## Al-substituted anatase TiO2 with 2 Al on the Ti sublattice and 1 vacancy on the O sublattice per 8 f.u., most stable configuration found, cell and ions fully relaxed, P-1 symmetry, ideal anatase axes (a ≤ b)
r2SCAN+rVV10 results
remark: this method missed its lab check; the anatase cell is partly reconstructed; a lower form of the anatase cell exists
soft TO mode frequency for E ∥ a: 368 cm⁻¹
soft-mode frequency (E ∥ b): 87 cm⁻¹
soft-mode wavenumber along c: 87 cm⁻¹
ratio of the soft-mode dielectric strength to the ionic permittivity along a: 0.15
relative contribution of the soft mode to the lattice dielectric constant along b: 0.15
Δε_soft/ε_ion along c: 0.13

## ZrSi (space group Cmcm, #63), Si_{i}
r2SCAN results
ΔV_rel, 192-site supercell: 20.1 Å3
separation between the defect atom and its nearest Si neighbour: 2.28 Å
Q_Bader(Si), defect atom: -1.22 e

## polar orthorhombic (Pca21) Hf0.5Zr0.5O2 with Mn on 6.25% of the cation sites and compensating vacancies on 3.12% of the O sites, at zero stress, one Hf15Zr15Mn2O62 SQS realization, spatially uniform switching, roles of polar and spacer layers exchanged
r2SCAN+rVV10 results
remark: not checked against measurements
ferroelectric switching barrier: 60.4 meV per formula unit
ΔE between final and initial polarization states, E_final − E_initial, with dopants kept on their original sites: 38.8 meV per formula unit
spontaneous polarisation along c, taken as half the switched charge: 48.3 μC cm⁻²

## NHN/Mo(321)
rev-vdW-DF2 results
nearest surface Mo distance from adsorbate N: 2.09 Å
d(N–N) in the adsorbate: 1.47 Å
intramolecular N–H bond length of the adsorbed species: 1.03 Å

## bare Cu(111), reaction RuO4 → RuO3* + O* at a full inhibitor layer of 2,2,6,6-tetramethyl-3,5-heptanedione (enol) (bound by Hthd → C11H19O2* + ½ H2; 1.3 per nm²), less one molecule per cell,, 1.48 nm² cell, gas at 10 Pa
transition-state theory on r2SCAN+rVV10 results
remark: not checked against measurements; the inhibitors move aside, over an unknown barrier; with estimated vibrations
activation energy of the reaction from the adsorbed state, from the local Arrhenius slope at 250 °C: 0.88 eV
log10 of the forward prefactor in s⁻¹ at 250 °C, with the adsorbed state as the initial state: 13.2
log10(k/s⁻¹) from the adsorbed state at 250 °C: 4.7
log10 of the reverse rate constant in s⁻¹ at 250 °C: 9.5
log10(r_fwd / s⁻¹) per site at 250 °C, reverse reaction neglected: 4.1

## ZrIrSn (space group P-62c, #190), structure optimized with r2SCAN
LAK + Boltzmann transport with a constant relaxation time results
remark: the same calculation in r2SCAN missed its lab check on Hall coefficients for a constant mean free path; so anisotropic that a polycrystal's value can lie far from the mean
normal Hall coefficient at 295 K (low field along a, negative for n-type conduction): 0.303 ×10⁻¹⁰ m³/C
initial slope dρ_H/dB of the ordinary Hall resistivity at 295 K for B ∥ c (negative if electron-like): -6.91 ×10⁻¹⁰ m³/C
ordinary R_H at 295 K (low-field limit, directional average, negative if electron-like): -2.10 ×10⁻¹⁰ m³/C

## amorphous InGaZnO4, O atom (bonded to 2 Ga and 1 Zn; 2.53 Å from the defect) at interstitial H (charge -1; as H on metal; nearest metals Ga at 1.7 Å, Zn at 1.7 Å, Zn at 2.8 Å, Ga at 3.1 Å and Zn at 3.2 Å)
LAK on r2SCAN geometries results
remark: such values missed their lab check; a learned potential made the glass; usually not the lowest form at this charge
C_Q(¹⁷O): 6.00 MHz

## aqueous process yielding P(O)(OH)2(OGaCl2(H2O)) + PH3 from H3PO4 + GaCl2(PH2)(H2O), undissociated solutes at 1 mol L⁻¹ in pure water, no explicit solvent molecules
DLPNO-CCSD(T)/CBS//B3LYP-D4 plus ωB97M-V/SMD solvation results
remark: checked against only a few measurements
ΔG_rxn at 25 °C: -38.2 kJ/mol

## SiHI2 on Ni/Si-terminated NiSi(111) in the presence of preadsorbed silicon (2.6 × 10¹⁴ atoms/cm²), 1.16 nm² surface supercell
r2SCAN+rVV10//rev-vdW-DF2 results
remark: the same calculation in rev-vdW-DF2 missed its lab check on clean surfaces
ΔE_form with HI, SiH4 and H2 gases as the energy reference: -2.44 eV

## reaction Ti(CH3NCH2)(N(CH3)2)* → Ti(N(CH3)2)* + CH3NCH2* on Al-terminated Al3Ti(110)
harmonic transition-state theory on r2SCAN+rVV10//rev-vdW-DF2 results
remark: the same calculation in rev-vdW-DF2 missed its lab check on barriers; may include the slab's own magnetism; the program warned about an electronic state
log10(k_f/s⁻¹) at 200 °C: -6.1
log10(k_f/s⁻¹) at 300 °C: -2.8
log10(k_f/s⁻¹) at 400 °C: -0.5

## gas-phase dissociation Mo(NtBu)(OH)⁺ → Mo(OH) + NtBu⁺ (rearranged)
ωB97M-V//ωB97X-D3(BJ) results
remark: not checked against measurements
dissociation energy at 0 K: 3.76 eV

## gas-phase dissociation MeOH → OCH3 + H, parent molecule: methanol
ωB97M-V//ωB97X-D3(BJ) results
remark: not checked against measurements
bond dissociation energy (BDE) at 0 K: 4.34 eV

## monoclinic Ga2O3, Li_{i}, charge state +1, free-carrier scattering neglected, defect concentration 1 × 10²⁰ cm⁻³, directionally averaged
r2SCAN + T-matrix and Boltzmann transport results
remark: this method missed its lab check on dopants that give free carriers; the defect's scattering is probably a little low
κ_L (300 K, boundary MFP 20 nm): 5.53 W/mK
κ_L (300 K, boundary MFP 100 nm): 8.79 W/mK
κ_L (300 K, boundary MFP 1000 nm): 13.3 W/mK

## the gas-phase reaction SiMe3(OMe) + NH3 → SiMe2(NH2)(OMe) + CH4
ωB97M(2)//PBE0-D3(BJ) results
remark: not checked against measurements; the barrier from the reactants' complex may be much higher
single-step enthalpy barrier at 298 K from separated reactants: 202.4 kJ/mol

## t-HfO2:Ba (P42/nmc) with 3.12% Ba on the cation sublattice and 1.56% charge-compensating V_O on the O sublattice, coherent with the (111) plane of the polar phase at +1% biaxial strain, in its own most stable orientation, one SQS supercell (Hf31BaO63)
LDA results
remark: the same calculation in r2SCAN+rVV10 missed its lab check; the tetragonal cell is distorted, and is tetragonal only on average
energy difference from the polar Pca2_1 film, E − E_film(Pca2_1): 34.3 meV per formula unit

## amorphous In-Zn oxide (In:Zn = 1:3), O atom (bonded to 2 In and 2 Zn; 2.94 Å from the defect) at an O vacancy (charge +2; the missing O was bonded to 2 In and 2 Zn; nearest metals In at 2.2 Å, Zn at 2.5 Å, Zn at 2.5 Å, In at 2.7 Å and In at 3.2 Å)
r2SCAN results
remark: not checked against measurements; a learned potential made the glass; without the cell's charged background, about 0.2 eV higher per unit of positive charge; with the core hole its sign may differ
O 1s binding energy shift in the initial-state approximation, relative to the O mean in the pristine film: 0.14 eV
defect-induced initial-state shift in the O 1s binding energy of the same atom: 0.08 eV

## CaCu2Sn2 (space group C2/m), r2SCAN structure, axes b < c < a
HSE06 + Boltzmann transport with a constant mean free path results
remark: the same calculation in r2SCAN missed its lab check
apparent charge-carrier density from the modulus of the mean Hall constant at 295 K: 2.66 ×10²² cm⁻³
Hall mobility per nm of mean free path at 295 K: 1.55 cm2/V·s

## the reaction SiH2Cl2* → SiHCl2* + H* on Si-terminated ZrSi2(021) (axes c < a < b)
harmonic transition-state theory on optB88-vdW//rev-vdW-DF2 results
remark: the same calculation in rev-vdW-DF2 missed its lab check on barriers
log10(k_f/s⁻¹) at 200 °C: 11.2
log10(k_f/s⁻¹) at 300 °C: 11.4
log10(k_f/s⁻¹) at 400 °C: 11.5
log₁₀(k_−1/s⁻¹), reverse step, per site with θ = 1 for each reacting adsorbate, T = 300 °C: 1.6
log10 γ at 300 °C, γ = reaction probability per gas-surface collision: -0.8

## gaseous GaMe2(CH2tBu), name: dimethyl(neopentyl)gallium
ωB97M-V//ωB97X-D3(BJ) results
E(cation, optimized) − E(cation, neutral geometry): -0.97 eV

## first transition state in the aqueous cleavage of the Si-F bond of SiH(SiH3)2-F (a cluster model of silicon after a halogen's etch) by water, 3 further explicit waters, in pure water, associative path; at this point: Si-O forms and 2 H transfers
ωB97M-V/SMD//B3LYP-D4 results
Wiberg bond order between the central Si and the leaving F: 0.33
intrinsic atomic orbital (IAO) charge on the Si center: 0.73 e
net atomic charge of the leaving F from IAO population analysis: -0.67 e
Wiberg index of the developing Si···O bond: 0.50

## adsorbate-free Rh(111), F atom (bonded to S, and to Rh of the surface; one of 2 alike) of intact adsorbed SF4, surface concentration Γ = 1.01 nm⁻²
RPBE ΔSCF on r2SCAN+rVV10 geometries results
remark: not checked against measurements
F 1s binding energy shift relative to F bonded to S in gas-phase SF4 (1.66 Å from its heavy neighbor), with the adsorbate-free surface's work function added: -3.79 eV

## one Mn atom on free-standing graphene with a single C vacancy, at 4% biaxial tension, where it lands
r2SCAN+rVV10 results
remark: this method missed its lab check
out-of-plane distance from the centre plane of the sheet: 0.88 Å

## cubic diamond (C), Cu_{C}, charge -2, spin 1/2, about Cs symmetry, nucleus: C with 3 C at 1.49 to 1.50 Å and 1 Cu at 1.79 Å, 1.79 Å from the atom with the most spin
r2SCAN on HSE06 geometries results
remark: in a test radical the isotropic part was over 25% off the all-electron value
carbon-13 contact hyperfine coupling: 97.3 MHz
¹³C anisotropic hyperfine parameter b (A∥ = a + 2b): 36.1 MHz

## layered hexagonal phase of AlN with a lanthanum cation fraction of 16.7%, constrained to stay flat, on a wurtzite-phase (0001) template at -1% epitaxial strain, single quasirandom Al40La8N48 supercell
PBEsol results
remark: not checked against measurements
cell parameter a: 3.218 Å
lattice constant c: 5.279 Å

## Au2InGa2 (space group P63/mmc, #194), (0001) surface orientation, in-plane transport direction orthogonal to [11-20], no grain boundaries, purely diffuse surface scattering
r2SCAN + a Boltzmann size-effect model results
remark: not checked against measurements; its bulk resistivity comes from a calculation that missed its lab check
electrical resistivity at T = 295 K for a square cross-section interconnect line with 5 nm width: 29.1 μΩ cm
electrical resistivity at T = 295 K for a square cross-section interconnect line with 10 nm width: 19.2 μΩ cm
electrical resistivity at T = 295 K for a square cross-section interconnect line with 20 nm width: 14.2 μΩ cm

## beta-Si3N4, Nb_{Si}, M_tot = 1 μ_B at q = 0, M_tot = 2 μ_B at q = -1
r2SCAN results
remark: from an extrapolated curve; such barriers missed their lab check, and real ones can be far lower
classical e⁻ capture barrier (CCD curve crossing, q_initial = 0): 0.27 eV
classical barrier for hole capture at charge state -1 (configuration-coordinate diagram): 2.27 eV

## amorphous HfO2 with 6.7 OH per nm², surface O atom (bonded to O and 3 Hf; 4.6 Å below the adsorbate-free surface's top heavy atom; one of 2 alike) beside reacted ClF3 (split into ClF (with no bond to the surface) and 2 × F (on Hf)), coverage 0.84 per nm²
r2SCAN ΔSCF on r2SCAN+rVV10 geometries results
remark: its lab check passed, but had no case like this; one small patch, and a learned potential made the glass; other products may be lower
initial-state contribution to the substrate-referenced oxygen 1s binding-energy shift: 2.29 eV

## metal-ferroelectric-metal stack of (001)-oriented Pca2_1 Hf0.5Zr0.5O2 and Si-terminated CoSi2(001) at zero bias, ordered-alloy film of 8 cation layers, fluorite-structure CoSi2 strained to the film lattice, monodomain with sharp interfaces, polarization relative to the cubic fluorite phase
TASK on r2SCAN+rVV10 geometries results
remark: the same calculation in r2SCAN+rVV10 missed its lab check; the electrode is strained by up to 5.1%; includes any change in the interface's bonding
electron barrier change ΔΦ_n upon polarization switching (away from the electrode minus toward it): 0.06 eV

## an isolated pair of neutral Y and Ta atoms, lowest electronic state found, relative to the separate atoms
scalar-relativistic LDA results
remark: not checked against measurements
pair interaction energy at an interatomic distance of 0.35 Å: 9592.3 eV
pair interaction energy at an interatomic distance of 0.4 Å: 6574.8 eV
pair interaction energy at an interatomic distance of 0.45 Å: 4627.9 eV
pair interaction energy at an interatomic distance of 0.5 Å: 3282.8 eV
pair interaction energy at an interatomic distance of 0.6 Å: 1712.9 eV
pair interaction energy at an interatomic distance of 0.7 Å: 968.5 eV

## amorphous In-Ga-Zn oxide (In:Ga:Zn = 5:1:6), O atom (bonded to 1 In, 1 Ga and 1 Zn; 3.28 Å from the defect) at an O vacancy holding one H (charge +1; as H on metal; the missing O was bonded to 2 In and 2 Zn; nearest metals Zn at 2.0 Å, In at 2.2 Å, Zn at 2.2 Å, In at 2.3 Å and Ga at 3.7 Å)
r2SCAN results
remark: such values missed their lab check; a learned potential made the glass
C_Q(¹⁷O): 6.20 MHz
quadrupolar asymmetry parameter η_Q: 0.53

## amorphous In-Ga-Zn oxide (In:Ga:Zn = 3:1:2), nearest metal to an H on metal at interstitial H (charge -1)
r2SCAN results
remark: such values missed their lab check, which had only other elements; a learned potential made the glass; some sites include a lasting rearrangement of the glass; most sites probably have a lower form
average absolute ¹¹⁵In quadrupole coupling constant C_Q over 8 sites occupied by In: 356 MHz
¹¹⁵In C_Q magnitude (min. of 8 In sites): 203 MHz
maximum magnitude of the ¹¹⁵In quadrupolar coupling constant C_Q over 8 In sites: 575 MHz
standard deviation (1σ) of the magnitude of the ¹¹⁵In quadrupolar coupling constant C_Q over 8 In sites: 129 MHz
size of the quadrupole coupling C_Q of ¹¹⁵In (mean over the 3 sites where it's bonded to 4 O and 1 H): 346 MHz
size of the quadrupole coupling C_Q of ¹¹⁵In (mean over the 5 sites where it's bonded to 5 O and 1 H): 362 MHz

## diffusion of the interstitial H along the Σ3 (112)[1-10] symmetric tilt grain boundary in CsCl-type NiAl
PBEsol results
remark: not checked against measurements
migration barrier along [1-10]: 0.75 eV
migration barrier along [11-1]: 0.81 eV
lowest-direction migration energy relative to bulk: 0.19 eV
migration barrier in the easiest direction minus the bulk's, plus the segregation energy: -0.14 eV